We ran r2SCAN molecular dynamics on a recoil event initiated on the boron sublattice of cubic boron nitride [F$\bar{4}$3m, No. 216] (E$_{recoil}$ = 117 eV, single run, T = 0 K, N = 184 atoms, CN = 4 (N), PKA direction [0.27 -0.77 1], 48° off the PKA→N bond vector, impact parameter b = 0.6 Å to B 2.5 Å ahead) and found that its time of maximum potential energy is 34.4 fs, its distance between the recoiling atom and its original site at the time of maximum PE is 6.90 Å, its shortest B-B interatomic distance in the supercell during the trajectory is 0.93 Å, its d$_{min}$(B–N) reached in the cell is 0.87 Å and its shortest N-N interatomic distance in the supercell during the trajectory is 1.57 Å.